Simulation summary

Within PET-OMAD-S (machine-learned potential), Ti3TaIr2 in Cmmm is found to have a lowest ω_opt(Γ) (< 0 if imaginary) of 95.74 cm⁻¹. Within LDA, NiZrF6 in R-3 is found to have a magnetic moment of 0.25 μB/atom. CuPt-ordered Ga0.5Al0.5As in R3m was studied in GW (G0W0@PBE), where its theoretical VBM–CBM gap equals 0.65 eV. lithium zinc antimonide in F-43m was studied in DD-r2SCANH, where its theoretical Eg (direct) equals 1.535 eV. VZr2S3Se3 in P3m1 was studied in r2SCAN+rVV10, where its average volume per atom equals 22.6 A^3/atom. LiSr2BiO in P4/mmm was studied in HSE06, where its formation energy per atom equals -1.63 eV atom⁻¹. Within PBEsol, Ge3HfO8 in P2/m is found to have a theoretical VBM–CBM gap of 1.52 eV. Within HSE06, MgYAuGa in F-43m (+2% uniaxial strain along [110]) is found to have a theoretical VBM–CBM gap of 0.00 eV. InSc2Al2N5 in Imm2 was studied in PBEsol, where its ε(0) equals 11.3. BaAgBi in P-6m2 was studied in LDA, where its theoretical VBM–CBM gap equals 0.00 eV. CuGaSeS in Cc was studied in LDA, where its direction-averaged hole mass mh (harmonic mean) equals 0.259 m0, its modulus of rigidity (Hill average) equals 33.19 GPa, its polycrystalline Young's modulus (Hill) equals 88.13 GPa, its ω_max(Γ) of the simulation cell equals 357.8 cm⁻¹, its enthalpy of mixing ΔH_mix from the I-42d end members CuGaSe2 and CuGaS2 equals 0.653 meV atom⁻¹ and its Hill-averaged Poisson ratio equals 0.328. PdCu3 in P6_3/mmc was studied in PBEsol, where its density of states within about 0.2 eV of the Fermi energy equals 0.349 states/eV per atom. Within M06-2X, BaSr2Tl3S3Cl3 in Cm (+2% biaxial strain in the (001) plane) is found to have a theoretical Eg (direct) of 5.245 eV. Within PBEsol, ScTaAu8 in P4/m is found to have an aggregate shear-wave velocity VS of 1.699 km s⁻¹ and a Debye temperature (elastic) of 221.6 K. ZrPtCoAl in F-43m was studied in rev-vdW-DF2 (remark: not the ground state), where its density of states within about 0.2 eV of the Fermi energy equals 0.826 states/eV per atom, its avg. Fermi velocity vF equals 2.763 10⁵ m/s, its degree of spin polarisation around EF equals -20.75 % and its largest on-site spin moment equals 1.160 μ_B. Within WC, KCd2InSe4 in I-42m (remark: doubtful: it relaxed to a cell whose proportions differ from the given one's by over 8%) is found to have a theoretical Eg (direct) of 0.418 eV. Re5Ga in Cmmm (+3% biaxial strain in the (100) plane) was studied in LAK, where its density of states within about 0.2 eV of the Fermi energy equals 0.881 states/eV per atom. Ta2RuV2N5 in P3m1 was studied in r2SCAN+SOC, where its average volume per atom equals 9.8 A^3/atom. SnWMoSe6 in Cm was studied in mTASK, where its theoretical Eg (direct) equals 0.825 eV. Within PBEsol+D3, bismuth oxyselenide in I4/mmm (+3% biaxial strain in the (110) plane) is found to have a strain energy per atom of 16.09 meV atom⁻¹ and an average in-plane stress (tensile positive) of 4.371 GPa. Within WC, Hf2TiIr9 in P-3m1 (remark: doubtful: it includes the strain energy of another functional's geometry) is found to have an enthalpy of mixing ΔH_mix from the Pm-3m end members TiIr3 and HfIr3 of 9.349 meV atom⁻¹. ZrPdSi2 in R-3m was studied in HSE06, where its theoretical VBM–CBM gap equals 0.00 eV. Within PBEsol, GaB4P4Sb in I-4 is found to have an electron effective mass m* of 0.31 m0. Within PBEsol, MgHg2Pb2S5 in Imm2 (remark: without LO-TO splitting) is found to have a highest Γ-point phonon frequency of 341 cm⁻¹.